Simulation summary

crystal & symmetry & case & functional & smallest-magnitude principal value of the ¹⁷O hyperfine tensor [MHz] & oxygen-17 hyperfine interaction tensor eigenvalue with the middle absolute value [MHz] & largest-magnitude principal value of the ¹⁷O hyperfine tensor [MHz] & A_iso^core(¹⁷O) [MHz] \\
\hline
cubic O3Y2 & Ia-3, #206 & (Si_Y–V_O) defect complex, charge +2, spin 1/2, on the Y site with 6 O at a mean 2.28 Å, about C1 symmetry, nucleus: O with 1 Si at 1.68 Å and 3 Y at 2.51 to 2.80 Å, 4.21 Å from the atom with the most spin & DFT-HSE06 & -9.74 & -9.81 & -14.9 & 1.03 \\
monoclinic ZrO2 & P21/c & Ge on Zr's site next to a vacancy of O, charge -1, spin 1/2, on the O site with 3 Zr at a mean 2.09 Å, about C1 symmetry, nucleus: O with 3 Zr at 2.07 to 2.16 Å, 2.93 Å from the atom with the most spin & DFT-HSE06 & -12.3 & -12.4 & -18.6 & 1.35 \\